HgCdS2 [I-42d]; r²SCAN+rVV10; mass per unit volume 6.19 g/cm^3; decomposition energy (negative if stable) 26 meV atom⁻¹; E_coh per atom 2.54 eV atom⁻¹
Ge9LiRb3 [P4, No. 75]; r2SCAN; mass per unit volume 3.35 g/cm^3; decomposition energy (negative if stable) 79 meV atom⁻¹; E_coh per atom 3.11 eV atom⁻¹
CGaNbSc [P-6m2, No. 187]; r2SCAN; mass per unit volume 5.90 g/cm^3; decomposition energy (negative if stable) 41 meV atom⁻¹; E_coh per atom 5.90 eV atom⁻¹; density of states at the Fermi energy 0.32 per eV per atom
Ta2W2Re [I4/mmm]; r2SCAN; mass per unit volume 18.56 g/cm^3; decomposition energy (negative if stable) -21 meV atom⁻¹; E_coh per atom 8.17 eV atom⁻¹; density of states at the Fermi energy 0.24 per eV per atom
CaCu2O4 [I41/a, No. 88]; r2SCAN; mass per unit volume 5.02 g/cm^3; E_coh per atom 4.51 eV atom⁻¹
GeN4SnZn2 [Pmn21, No. 31]; r2SCAN; mass per unit volume 6.36 g/cm^3; decomposition energy (negative if stable) 11 meV atom⁻¹; E_coh per atom 3.86 eV atom⁻¹
gamma-titanium aluminide [P4/mmm, No. 123]; r2SCAN; mass per unit volume 3.86 g/cm^3; decomposition energy (negative if stable) -22 meV atom⁻¹; E_coh per atom 4.58 eV atom⁻¹; density of states at the Fermi energy 0.76 per eV per atom [experimental value: TiAl (L1_0, P4/mmm): cohesive energy = 4.51 eV per atom; TiAl (γ, L1_0, P4/mmm): density = 3.837 g/cm³]
Zr2Ti2Cu2O [I4/mmm]; r2SCAN; mass per unit volume 6.45 g/cm^3; decomposition energy (negative if stable) 89 meV atom⁻¹; E_coh per atom 5.37 eV atom⁻¹; density of states at the Fermi energy 0.87 per eV per atom
VW [Pm-3m, No. 221]; r2SCAN; mass per unit volume 13.53 g/cm^3; decomposition energy (negative if stable) 3 meV atom⁻¹; E_coh per atom 6.40 eV atom⁻¹; density of states at the Fermi energy 0.86 per eV per atom
Ti9C4 [P31m]; r2SCAN; mass per unit volume 4.53 g/cm^3; decomposition energy (negative if stable) 59 meV atom⁻¹; E_coh per atom 6.22 eV atom⁻¹; density of states at the Fermi energy 0.57 per eV per atom
Ge9K2Rb2 [I4mm, No. 107]; r2SCAN; mass per unit volume 3.61 g/cm^3; E_coh per atom 3.07 eV atom⁻¹
Mn4Fe3B4 [P-4m2]; r2SCAN; mass per unit volume 7.01 g/cm^3; decomposition energy (negative if stable) 37 meV atom⁻¹; E_coh per atom 5.00 eV atom⁻¹; density of states at the Fermi energy 0.43 per eV per atom
Hf3In [Pm-3m, No. 221]; r2SCAN; mass per unit volume 12.56 g/cm^3; decomposition energy (negative if stable) -19 meV atom⁻¹; E_coh per atom 5.56 eV atom⁻¹; density of states at the Fermi energy 0.74 per eV per atom
Nb2Ru2Ir [P4/m]; r2SCAN; mass per unit volume 12.48 g/cm^3; E_coh per atom 6.88 eV atom⁻¹; density of states at the Fermi energy 0.684 per eV per atom
BeZnGa4SnGeP8 [P-421m]; r2SCAN; mass per unit volume 4.10 g/cm^3; decomposition energy (negative if stable) 8 meV atom⁻¹; E_coh per atom 3.59 eV atom⁻¹
Hf4Ga2N [P4/mmm]; r2SCAN; mass per unit volume 12.00 g/cm^3; decomposition energy (negative if stable) 201 meV atom⁻¹; E_coh per atom 5.91 eV atom⁻¹; density of states at the Fermi energy 0.51 per eV per atom
Ru4Si2Y [P42/mnm, No. 136]; r2SCAN; mass per unit volume 8.51 g/cm^3; decomposition energy (negative if stable) 53 meV atom⁻¹; E_coh per atom 6.16 eV atom⁻¹; density of states at the Fermi energy 0.76 per eV per atom
Pa2HfSiN2 [P63/mmc]; r2SCAN; mass per unit volume 12.19 g/cm^3; decomposition energy (negative if stable) 236 meV atom⁻¹; E_coh per atom 6.80 eV atom⁻¹; density of states at the Fermi energy 0.65 per eV per atom
C2HfW [P63/mmc, No. 194]; revTPSS; mass per unit volume 14.47 g/cm^3; density of states at the Fermi energy 0.03 per eV per atom
AgAu8In2 [Immm]; r2SCAN; mass per unit volume 15.23 g/cm^3; decomposition energy (negative if stable) 7 meV atom⁻¹; E_coh per atom 3.30 eV atom⁻¹; density of states at the Fermi energy 0.34 per eV per atom
Co8N [Fm-3m, No. 225]; r2SCAN; mass per unit volume 8.75 g/cm^3; decomposition energy (negative if stable) 86 meV atom⁻¹; E_coh per atom 4.65 eV atom⁻¹; density of states at the Fermi energy 0.77 per eV per atom
wurtzite-derived magnesium germanium nitride; r2SCAN; mass per unit volume 4.41 g/cm^3; decomposition energy (negative if stable) -257 meV atom⁻¹; E_coh per atom 4.51 eV atom⁻¹ [experimental value: density = 4.41 g/cm³ (X-ray density, X-ray powder diffraction)]
B3Lu [Pmc21, No. 26]; r2SCAN; mass per unit volume 8.29 g/cm^3; decomposition energy (negative if stable) 66 meV atom⁻¹; E_coh per atom 6.32 eV atom⁻¹; density of states at the Fermi energy 0.15 per eV per atom
CdTe5Th6 [P4/mmm, No. 123]; r²SCAN+rVV10; mass per unit volume 10.42 g/cm^3; decomposition energy (negative if stable) 50 meV atom⁻¹; E_coh per atom 5.37 eV atom⁻¹; density of states at the Fermi energy 0.61 per eV per atom